DFT results

Trimethylaluminium adsorbed on a full inhibitor layer of bis(dimethylamino)dimethylsilane (bound by SiMe2(NMe2)2 + H* → SiC4H12N* + C2H7N; 1.8 per nm²), less one molecule per cell, on amorphous Al2O3 with 7.2 OH per nm² (1.11 nm² cell, gas at 10 Pa) was studied in transition-state theory on optB88-vdW//r2SCAN+rVV10 (remark: not checked against measurements; one patch of a glass that a learned potential made; the slab has a lower form; with estimated vibrations), where its log10 of the equilibrium fractional coverage by the intact molecule, ignoring reactions (250 °C) equals 0.0.
HfCl4 adsorbed on a full inhibitor layer of benzenethiol (bound by PhSH → C6H5* + S* + ½ H2; 2.0 per nm²) on bare W(110) (1.48 nm² cell, gas at 10 Pa) was studied in transition-state theory on optB88-vdW//r2SCAN+rVV10 (remark: not checked against measurements; with estimated vibrations), where its log10 of the equilibrium fractional coverage by the intact molecule, ignoring reactions (250 °C) equals -2.9.
Bis(ethylcyclopentadienyl)ruthenium adsorbed on a full inhibitor layer of aniline (bound by aniline → C6H6N* + ½ H2; 2.6 per nm²), less one molecule per cell, on bare Mo(110) (1.54 nm² cell, gas at 10 Pa) was studied in transition-state theory on r2SCAN+rVV10 (remark: not checked against measurements; with estimated vibrations), where its log10 of the equilibrium fractional coverage by the intact molecule, ignoring reactions (250 °C) equals -2.2.
Dichlorobis(cyclopentadienyl)hafnium adsorbed on methylated a-SiO$_{2}$ slab modeling SiOCH, bearing 2.8 Si-CH$_{3}$ groups and 1.4 OH groups per nm² (surface cell area 1.45 nm², p = 10 Pa) was studied in transition-state theory on r2SCAN+rVV10 (remark: not checked against measurements; one patch of a glass that a learned potential made; the slab may have a lower form), where its log10 of the equilibrium fractional coverage by the intact molecule, ignoring reactions (250 °C) equals -6.6.